First-principles data

Compound; Case; Functional; Remark; Adsorption energy (negative if bound) [eV]
SiMe3(NMe2) adsorbed on bare α-quartz SiO2(0001), closed by siloxane bridges; molecular adsorption, coverage 0.70 nm⁻²; RPA+rSE@PBEsol//r2SCAN+rVV10; not checked against measurements; -0.46
iPrOH adsorbed on fluorinated monoclinic HfO2(-111), with 18.3 F per nm²; molecular adsorption, coverage 0.76 nm⁻²; r2SCAN+rVV10; "not checked against measurements; the surface is metastable, as it has a lower form; a bond of the surface opens"; -1.54
Si2Cl6 adsorbed on Si(100)-(2×1), with one NH2 and one H on each dimer, and every NH2 on the same side of the row; coverage 0.85 per nm², intact; ωB97M-V//r2SCAN+rVV10; not checked against measurements; -0.75
TaCl5 adsorbate on a bare α-Al2O3(0001) slab; molecular adsorption, coverage 0.73 nm⁻²; r2SCAN+rVV10; not checked against measurements; -2.98
SiMe3(OMe) adsorbed on Ru(0001), with a quarter layer of O in hcp hollows (2×2); molecular adsorption, coverage 0.99 nm⁻²; r2SCAN+rVV10; not checked against measurements; -0.97